Simulation summary

DFT-HSE06 gives O_i near the SiO2/Si0.5Ge0.5(001) interface, Si0.5Ge0.5 strained to Si (Si0.5Ge0.5, 0.8 Å from interface 2, bonding to Si: 2 at charge 0, 2 at charge -2) (remark: one site in one model; shallow levels aren't counted; the defect moves or rebonds away from this site) a stable charge state across the Si0.5Ge0.5 band gap of 0.00 e.